Calculated properties

Crystal & Space group & Theory & Result \\
\hline
F$_2$O$_5$Pa$_2$Rb$_3$ & I4/mmm & r2SCAN & magnetization M 0.08 Bohr magnetons per atom \\
RaPuCl$_6$ (radium plutonium chloride) & R$\bar{3}$ & r2SCAN+U & formation enthalpy -2.33 eV per atom \\
AgAl$_2$Ir$_2$MnTi$_2$ & P$\bar{4}$m2 & r2SCAN & unscreened plasma frequency 3.06 eV; r.m.s. Fermi speed 4.24 ×10⁵ m/s; ρλ 23.6 ×10⁻¹⁶ Ω m²; ħω_p,min 3.05 eV; maximum Drude plasma frequency 3.07 eV; product of bulk resistivity and mean free path (ρ$_{0λ}$) along the optimal axis 22.2 ×10⁻¹⁶ Ω m² \\
Y2NiGa3 & Pmm2 & r2SCAN & elastic constant C$_{11}$ 98.3 GPa; elastic constant C$_{12}$ 64.8 GPa; elastic constant C$_{13}$ 51.7 GPa; elastic constant C$_{22}$ 170 GPa; elastic constant C$_{23}$ 62.0 GPa; elastic constant C$_{33}$ 191 GPa \\
TaW$_4$Si$_{10}$ (tantalum tungsten silicide) & I4/mmm & r2SCAN & ρ × λ (worst axis) 62.6 ×10⁻¹⁶ Ω m² \\
intermetallic TaVCr & Imma & r2SCAN & Ta 5d PDOS at E$_F$ (states/eV/Ta atom) 0.22; V 3d PDOS at E$_F$ (states/eV/V atom) 0.49; Cr 3d PDOS at E$_F$ (states/eV/Cr atom) 0.49 \\
CS$_3$Sc$_8$Te$_4$ & R$\bar{3}$m & r2SCAN & ρ × λ (worst axis) 90.4 ×10⁻¹⁶ Ω m² \\
Tl3TbTm2Se6 & C2/m & r2SCAN+rVV10 shifted to the HSE06 gap & refractive index extrapolated to infinite wavelength 2.74; optical dielectric constant 7.49; real refractive index (589 nm) 2.99; optical birefringence (λ → ∞) 0.107; birefringence at 589 nm 0.139; photon energy hν at the 1 per micron onset of direct absorption 2.94 eV \\
C$_8$H$_{14}$CuN$_4$O$_6$ & P2$_1$ & r2SCAN+rVV10 & elastic constant C$_{44}$ 6.6 GPa; elastic constant C$_{55}$ 20.9 GPa; elastic constant C$_{66}$ 5.7 GPa; elastic constant C$_{15}$ -13.2 GPa; elastic constant C$_{25}$ -1.9 GPa; elastic constant C$_{35}$ -14.6 GPa \\
AsC$_2$Nb$_4$Si & P$\bar{6}$m2 & r2SCAN & size of the As NMR quadrupolar coupling C$_Q$ 32.1 MHz; highest NQR transition frequency for As 16.0 MHz \\
PbHfS3 & Pnma & r2SCAN & elastic constant C$_{44}$ 15.2 GPa; elastic constant C$_{55}$ 18.3 GPa; elastic constant C$_{66}$ 30.1 GPa \\
NiTa$_3$S$_6$ (nickel tantalum sulfide) & P6$_3$22 & r2SCAN & EFG tensor eigenvalue V$_{zz}$ for Ni -0.13 ×10²¹ V/m²; asymmetry parameter η of the Ni EFG tensor 0.00; size of the Ni NMR quadrupolar coupling C$_Q$ 0.508 MHz; highest NQR transition frequency for Ni 0.254 MHz; EFG tensor eigenvalue V$_{zz}$ for S 4.15 ×10²¹ V/m²; asymmetry parameter η of the S EFG tensor 0.41 \\
C$_{16}$H$_{10}$ & P2$_1$/c & r2SCAN+rVV10 & conduction-band effective mass 30° off the bc-plane normal 0.63 mₑ; electron effective mass m$_e$* along the b direction 2.7 mₑ; electron effective mass m$_e$* at 8° to [10$\bar{1}$] 6.6 mₑ \\
BeCaHP & P3m1 & r2SCAN & m$_e$* 0.55 mₑ \\
Ag$_6$TaF$_{12}$ (silver tantalum fluoride) & R$\bar{3}$ & r2SCAN & unscreened plasma frequency 0.38 eV; r.m.s. Fermi speed 0.53 ×10⁵ m/s; ρλ 198 ×10⁻¹⁶ Ω m²; ħω_p,min 0.25 eV; maximum Drude plasma frequency 0.43 eV; product of bulk resistivity and mean free path (ρ$_{0λ}$) along the optimal axis 155 ×10⁻¹⁶ Ω m² \\
BaVF$_4$ (barium vanadium fluoride) & Cmcm & r2SCAN+U & m$_e$* 0.58 mₑ \\
Sr$_2$BiScO$_6$ (strontium bismuth scandium oxide) & Fm$\bar{3}$m & r2SCAN & electron effective mass m$_n$* (density of states) 1.1 mₑ; N$_C$ (300 K) 3e+19 cm⁻³; CB1–CB2 separation 3.10 eV; effective mass of holes 2.0 mₑ; m*$_{DOS}$,h 5.8 mₑ; effective valence band density of states (300 K) 3.5e+20 cm⁻³ \\
YMgRh$_2$Si$_2$ (yttrium magnesium rhodium silicide) & P$\bar{3}$m1 & r2SCAN & unscreened plasma frequency 4.92 eV; r.m.s. Fermi speed 6.43 ×10⁵ m/s; ρλ 13.5 ×10⁻¹⁶ Ω m²; ħω_p,min 3.98 eV; maximum Drude plasma frequency 5.33 eV; product of bulk resistivity and mean free path (ρ$_{0λ}$) along the optimal axis 11.9 ×10⁻¹⁶ Ω m² \\
FrPd$_2$S$_3$ (francium palladium sulfide) & R$\bar{3}$m & r2SCAN+rVV10 & splitting of the top two valence bands 0.00 eV \\
K3AgCd2F9 & P-3m1 & HSE06 & magnitude of the largest Ag magnetic moment within atomic spheres 0.64 μ_B \\
V5B2S & I4/mcm & r2SCAN & reflectivity (450 nm) 53 %; reflectivity (550 nm) 55 %; reflectivity (633 nm) 55 %; reflectivity (650 nm) 55 % \\
Ni2RuRh & I-4m2 & r2SCAN & bulk elastic modulus 273 GPa \\
Br$_2$CsF$_{11}$ & I4/mcm & r2SCAN + spin-orbit coupling & valence-band spin splitting Δ$_v$ 0.00 meV; spin-splitting parameter α of the valence band 0.00 eV Å; conduction band spin-splitting energy 0.00 meV; spin-splitting parameter α of the conduction band 0.00 eV Å \\
Zr2RuGe2 & C2/m & r2SCAN & unscreened plasma frequency 2.58 eV; r.m.s. Fermi speed 3.61 ×10⁵ m/s; ρλ 28.2 ×10⁻¹⁶ Ω m²; ħω_p,min 2.36 eV; maximum Drude plasma frequency 2.84 eV; product of bulk resistivity and mean free path (ρ$_{0λ}$) along the optimal axis 26.0 ×10⁻¹⁶ Ω m² \\